Within DFT (r2SCAN), the La3AuZn2(110) surface (space group P4/mmm) (thickness t = 7.9 Å) (remark: doubtful) is found to have a DOS within ~0.2 eV of E_F of 1.021 states/eV per atom.

Within r2SCAN+SOC, the (010) surface of ScZrGa4 (space group Imm2) (6.6 Å film) is found to have a DOS within ~0.2 eV of E_F of 0.538 states/eV per atom.

the Ta4W5(10-10) surface (space group P-3m1) (thickness t = 11.7 Å) was studied in DFT (r2SCAN), where its DOS within ~0.2 eV of E_F equals 0.791 states/eV per atom.

A (10-11) slab of PtAg2 (thickness ≈ 11 Å, indexed as {511} in the underlying cubic cell) was studied in DFT (PBEsol), where its DOS within ~0.2 eV of E_F equals 0.395 states/eV per atom.

The (101) surface of LaNi4Si2 (space group I4/mcm) (12.8 Å film) was studied in hybrid DFT (HSE06), where its DOS within ~0.2 eV of E_F equals 0.443 states/eV per atom.

Within hybrid DFT (HSE06), Ga4AlN2P3 (space group R3m) is found to have a DOS within ~0.2 eV of E_F of 0.020 states/eV per atom.

Within DFT (r2SCAN), the (001) surface of ZrCo4P2 (space group P42/mnm) (5.2 Å film) is found to have a DOS within ~0.2 eV of E_F of 0.623 states/eV per atom, a spin polarization near the Fermi level of -12.78 % and a largest on-site spin moment of 1.638 Bohr magnetons.

Within r2SCAN+SOC, BaCuGe3 (space group I4mm) is found to have a DOS within ~0.2 eV of E_F of 0.199 states/eV per atom.